Simulation summary

Crystal & Symmetry & Case & measured & Theory & Remark & Electron affinity [eV] \\
\hline
(11-20) GaInNAs surface & P3m1 & 7.5 Å film & - & PBEsol & - & 4.5 \\
(11-20) 2H-Si₀.₅Ge₀.₅ surface & - & 7.8 Å film, hydrogen-capped & - & r²SCAN & - & 3.0 \\
(100) ordered PbSe₀.₈Te₀.₂ surface & C2/m & 18.9 Å film & - & PBEsol & - & 4.0 \\
monoclinic HfO2 & P21/c & (001) surface, 10.3 Å film & HfO2 (phase not stated): electron affinity 2.5 eV & PBE & - & 3.3 \\
(100) ordered Ge₀.₅Si₀.₅O₂ surface & Cmmm & 12.1 Å film & - & PBEsol & - & 5.3 \\
TiSeTe & - & 2D sheet & - & PBEsol & - & 5.3 \\
Cd2HgZn2S5 & R3m & (11-20) surface, 8.0 Å film & - & PBEsol & - & 4.3 \\
HfSnO4 & P21/c & (001) surface, 5.3 Å film & - & LDA & - & 4.8 \\
(11-20) GaIn₂SbAs₂ surface & P3m1 & 8.8 Å film & - & LDA & - & 4.3 \\
(001) K₃SbS₄ surface & I-43m & 7.7 Å film & - & PW91 & - & 3.3 \\
(100) tetragonal KHF₂ surface & - & 8.2 Å film & - & LDA & - & 1.6 \\
(111) cubic Na₂S surface & - & 7.5 Å film & - & r²SCAN & - & 1.2 \\
Al2NP & P3m1 & (11-20) surface, 8.7 Å film & - & r²SCAN & - & 3.7 \\
GaSe & - & 2D sheet & - & HSE06 & - & 3.2 \\
MoS₂ & - & 2D sheet & - & PBE & - & 4.2 \\
(010) SiO₂ surface & Pna2₁ & 10.6 Å film & SiO2 (amorphous): electron affinity 0.9 eV (300 K, approximate) & PBEsol & - & 4.3 \\
GeSb₂SeTe₃ & R3m & 2D sheet, 1 layer & - & rev-vdW-DF2 & doubtful & 4.3 \\
tetradymite (Bi2Te2S) & R-3m & sheet, 1 layer & - & r2SCAN+D3(BJ) & - & 4.4 \\
SnBiSbTe4 & - & sheet & - & LAK & doubtful & 4.0 \\
(100) NbTiO₄ surface & P-42₁m & 9.5 Å film & - & PBE & - & 4.6 \\
(010) GaSc₂N₃ surface & Immm & 6.7 Å film & - & PBE & - & 3.1 \\
(010) Sc₂YN₃ surface & Immm & 9.4 Å film & - & revPBE & - & 2.7 \\
TiZr₂Se₆ & - & 2D sheet & - & RPBE & - & 5.2 \\
TiAsCl & P3m1 & 2D sheet, 1 layer & - & r2SCAN+rVV10 & doubtful & 4.4 \\